Computed values

Formula; Space group; Case; Method; Remark; Ionization potential [eV]; experiment
Sr3NiPtO6(10-11) surface; R-3c, rhombohedral; Sr-terminated, with O beneath, from the bulk band edges; hybrid DFT (HSE06); -; 4.60; -
SrCaSe2; R-3m; (21-34) surface, ending in SrCaSe2 over SrCaSe2, from the bulk band edges; r2SCAN+rVV10; -; 4.84; -
copper aluminum ditelluride(001) surface; Pm, monoclinic; Te-terminated, with CuAl beneath, from the bulk band edges; hybrid DFT (HSE06); -; 4.89; -
LaMn2O5(110) surface; Pbam, orthorhombic; terminated by 2 O, with Mn, La, 4 O, La, Mn, 2 O, Mn, 2 O, La and 4 O beneath, from the bulk band edges; r2SCAN+U; -; 5.72; -
Zn2SeS(112) surface; P-4m2, tetragonal; Zn2SeS-terminated, with Zn2SeS beneath, from the bulk band edges; DFT (r2SCAN); -; 6.08; -
GaIrS; Pmn21; (110) surface, ending in GaS over Ir, from the bulk band edges; DFT (r2SCAN); -; 5.22; -
zinc oxide(21-30) surface; P6_3mc, hexagonal; ZnO-terminated, with Zn2O2 beneath, from the bulk band edges; DFT (r2SCAN); -; 6.13; ZnO (zincite, P63mc): ionisation energy 7.8 eV (film, nanostructure, nanocrystalline coating, surface not cleaned in vacuum, XPS valence band edge)
antiferroelectric sodium cyanide(010) surface; -; NaCN-terminated, with NaCN beneath, from the bulk band edges; DFT (r2SCAN); -; 7.00; -
Ba3Al2S6(010) surface; C2/c, monoclinic; Ba-terminated, with 2 S beneath, from the bulk band edges; hybrid DFT (HSE06); -; 4.37; -
MgFeCrO4; Imma; (110) surface, ending in half a plane of Mg over 2 O, from the bulk band edges; hybrid DFT (HSE06); -; 5.95; -
vlodavetsite (Ca2Al(SO4)2ClF2·4H2O); -; (001) surface, terminated by 4 O, with Ca beneath, from the bulk band edges; DFT (r2SCAN); -; 7.20; -
SrCaCu(PO4)2(001) surface; P-1, triclinic; Sr-terminated, with 2 O beneath, from the bulk band edges; DFT (r2SCAN); -; 5.44; -
magnesium sulfate(110) surface; Pnma, orthorhombic; O-terminated, with O beneath, from the bulk band edges; DFT (r2SCAN); -; 8.64; -
HgZn2S3; Fdd2; (100) surface, ending in S over HgZn2S, from the bulk band edges; hybrid DFT (HSE06); -; 6.49; -
Mg4(CN2)N2(102) surface; Pnma, orthorhombic; terminated by N (out of MgCN5), with C (out of MgC), Mg (out of MgC), Mg, MgN, MgCN4 (out of MgCN5) and 2 N beneath, from the bulk band edges; hybrid DFT (HSE06); -; 4.82; -
CrF5; Pbcm; (010) surface, ending in 2 F over F and Cr, from the bulk band edges; hybrid DFT (HSE06); -; 11.00; -
CuMg2InS4(101) surface; I-42m, tetragonal; terminated by a half layer of Cu, with S beneath, from the bulk band edges; hybrid DFT (HSE06); -; 6.26; -
K2HgCl4·H2O(101) surface; Pbam, orthorhombic; K-terminated, with KH beneath, from the bulk band edges; DFT (r2SCAN); -; 6.42; -
LaInIrO6(10-10) surface; P-31c, trigonal; terminated by In (out of InIrO2), with 2 O, IrO2 (out of InIrO2), 2 O, 2 La, 2 O and InIrO2 beneath, from the bulk band edges; DFT (r2SCAN); -; 5.50; -
Gd2V2O7; C2; (001) surface, ending in O over V, from the bulk band edges; r2SCAN+U; -; 6.80; -
CaZr(AsO4)2(112) surface; I-4m2, tetragonal; terminated by 2 O, with O beneath, from the bulk band edges; DFT (r2SCAN); -; 7.47; -
Ag2BeSnSe4(001) surface; I-42m, tetragonal; terminated by a half layer of Ag, with 2 Se beneath, from the bulk band edges; hybrid DFT (HSE06); -; 5.04; -
alpha-SrCN2; Pnma; (010) surface, ending in SrCN2 over SrCN2, from the bulk band edges; DFT (r2SCAN); -; 4.54; -
BaSrTiSe4(10-1) surface; P2_1/m, monoclinic; Sr-terminated, with Se beneath, from the bulk band edges; hybrid DFT (HSE06); -; 4.93; -
C7H6NNaO3S2(012) surface; P2_12_12_1, orthorhombic; terminated by O (out of NaHOS), with H, H, H, NaHS (out of NaHOS) and HO beneath, from the bulk band edges; r2SCAN+rVV10; -; 6.06; -
Sr5SeS4; C2/m; (010) surface, ending in Sr5SeS4 over Sr5SeS4, from the bulk band edges; hybrid DFT (HSE06); -; 5.17; -
betaI-lithium cobalt silicate(100) surface; -; LiCoO2-terminated, with SiO beneath, from the bulk band edges; hybrid DFT (HSE06); -; 6.20; -
half-Heusler ErAuSn(311) surface; -; terminated by a half layer of Au, with Er beneath, from the bulk band edges; hybrid DFT (HSE06); 4f levels left out; 3.10; -
Ca2ZnAsN(10-1) surface; P2_1/m, monoclinic; As-terminated, with CaZn beneath, from the bulk band edges; hybrid DFT (HSE06); -; 3.75; -
YCrWO6; Pna21; (001) surface, ending in half a plane of YO2 over O, from the bulk band edges; hybrid DFT (HSE06); -; 6.62; -
Mg3ZnO4(01-18) surface; R-3m, rhombohedral; Mg3ZnO4-terminated, with Mg3ZnO4 beneath, from the bulk band edges; hybrid DFT (HSE06); -; 6.00; -
BaGa2SiS6; P1; (010) surface, ending in S over Ga, from the bulk band edges; DFT (r2SCAN); -; 7.30; -